Ir at the Mo Σ3 (111) symmetric tilt GB with [11̄0] tilt axis (bcc), one solute atom per 0.69 nm² by PBEsol (remark: only its sign in r2SCAN was checked against measurements) -> free-surface minus interface segregation energy per solute atom (Rice-Wang, negative = embrittling), with the most stable site on either fracture surface 0.54 eV
Pt at the Σ11 (113)[11̄0] symmetric tilt grain boundary of fcc Cu, one solute atom per 0.85 nm² by RPBE (remark: only its sign in r2SCAN was checked against measurements) -> Rice-Wang change in work of separation per solute atom, solute left in its as-cleaved position (negative if embrittling) 0.29 eV